DFT results

| Crystal | Space group | Case | Functional | Remark | Result |
|---|---|---|---|---|---|
| Ni6CuAl | P4/mmm | (112) surface | r2SCAN meta-GGA | - | adsorption energy of H by r2SCAN -0.76 eV |
| Mn1 Na1 O6 Si2 | C2/c, #15 | - | r2SCAN+U | - | theoretical least direct gap 1.33 eV |
| Al3 Hf2 Zn1 | P6₃/mmc, #194 | (0001) face | r2SCAN meta-GGA | - | surface energy 1.84 J/m² |
| LaNiO2 | P4/mmm | - | r2SCAN meta-GGA | - | elongation of the equilibrium shape 1; flatness of the equilibrium shape 1.29; share of the equilibrium shape on its main form of face 36 %; mean surface energy of the equilibrium shape 1.19 J/m²; formation energy of a 5 nm particle -2.329 eV per atom; sphericity of the equilibrium shape 0.95 |
| Cl1 Cr1 S1 | Pmmn, #59 | - | r2SCAN+rVV10 | the magnetic order is undecided | net moment 1.00 μB per atom |
| C1 Y3 | P3̄m1, #164 | - | vdW-DF3-opt2 | - | volume 24.8 Å³ per atom |
| Ba1 Ga12 O19 | P6₃/mmc, #194 | - | r2SCAN meta-GGA | - | volume 10.5 Å³ per atom |
| Er2Te4O11 | C2/c | - | r2SCAN meta-GGA | - | density 6.99 g/cm³; energy above competing phases -11 meV/atom |
| Au3 Pt2 | R3̄m, #166 | - | r2SCAN+rVV10 | - | volume 16.4 Å³ per atom |
| Er1 Fe1 Ru1 | Imma, #74 | - | r2SCAN+rVV10 | - | density 10.81 g/cm³; energy above competing phases 14 meV/atom; states at Fermi level 0.79 per eV per atom |
| CdAsP | Pna21 | - | HSE06 hybrid DFT | - | theoretical least direct gap 1.90 eV; theoretical band gap with spin-orbit coupling 1.84 eV; density 4.76 g/cm³; energy above competing phases 24 meV/atom |
| Ag1 Cu1 Ge1 Te4 Zn1 | I4̄, #82 | (114) face | r2SCAN+rVV10 | - | surface energy 0.53 J/m² |
| Sc6IrAg5 | Cmmm | (111) surface | r2SCAN meta-GGA | - | work function 3.26 eV |
| Bi3 Nb1 O36 Ta12 | P1, #1 | - | HSE06 hybrid DFT | - | theoretical band gap 1.97 eV |
| Be1 Ga1 Ir2 | Fm3̄m, #225 | - | r2SCAN meta-GGA | - | net moment 0.00 μB per atom |
| BaCaGa4O8 | Imm2 | (011) surface | r2SCAN meta-GGA | - | surface energy 1.23 J/m² |